Calculated properties

formula  space group  system  functional  lowest optical phonon at the zone centre (negative if imaginary) [cm⁻¹]
Au2In  #62  -  PET-OMat-S (machine-learned potential)  23.49
Sr3Zn6Sn3PbGe2  #42  -  PET-OMat-S (machine-learned potential)  -40.87
NaLiCrO4  #82  -  PET-OMat-S (machine-learned potential)  114.3
CuBiTe  C2/c  -  GGA-PBEsol  22.17
C10H4Cl4N2O2  #15  at a pressure of 6 GPa  r²SCAN+D3(BJ)  36.85
W3NbSi8  #65  -  MACE-MPA-0 (machine-learned potential)  114.4
C12H16Cl4N2O6Pt  P-1  -  r²SCAN+D3(BJ)  43.87
Fe2Pt3Co7  #12  -  EAM (force field)  71.82